Calculated properties

Task: estimate the r2SCAN meta-GGA result for MnPd5Sb in P4/mmm.
Answer: states at Fermi level with spin-orbit coupling 0.27 per eV per atom

Task: estimate the r2SCAN meta-GGA result for CaYPtGa in Amm2.
Answer: states at Fermi level with spin-orbit coupling 0.65 per eV per atom

Task: estimate the r2SCAN meta-GGA result for Gd3Mg3AuTl2 in P-62m.
Answer: states at Fermi level with spin-orbit coupling 0.49 per eV per atom

Task: estimate the r2SCAN+rVV10 result for HgSc2Se4 in Fd-3m.
Answer: states at Fermi level with spin-orbit coupling 0.011 per eV per atom

Task: estimate the r2SCAN+rVV10 result for Cs3InU3S8 in R-3m.
Answer: states at Fermi level with spin-orbit coupling 0.27 per eV per atom

Q: What does r2SCAN meta-GGA give for CeIr2Zn20 in Fd-3m?
A: The states at Fermi level with spin-orbit coupling is 0.41 per eV per atom.

Task: estimate the r2SCAN+rVV10 result for Sn3Bi in Fm-3m.
Answer: states at Fermi level with spin-orbit coupling 0.53 per eV per atom

Q: What does r2SCAN+rVV10 give for EuCdBi2 in I4/mmm?
A: The states at Fermi level with spin-orbit coupling is 0.38 per eV per atom.

Q: What does r2SCAN meta-GGA give for CsRuOsO6 in Imma?
A: The states at Fermi level with spin-orbit coupling is 0.25 per eV per atom.

Q: What does r2SCAN meta-GGA give for VFe2Ir5 in Fmm2?
A: The states at Fermi level with spin-orbit coupling is 0.70 per eV per atom and the cohesive energy with spin-orbit coupling is 6.00 eV/atom.

Task: estimate the r2SCAN meta-GGA result for HfCo2Si2 in I4/mmm.
Answer: states at Fermi level with spin-orbit coupling 0.40 per eV per atom and cohesive energy with spin-orbit coupling 5.60 eV/atom

Q: What does r2SCAN meta-GGA give for Sc3Ni2Sn4 in C2/m?
A: The states at Fermi level with spin-orbit coupling is 0.51 per eV per atom.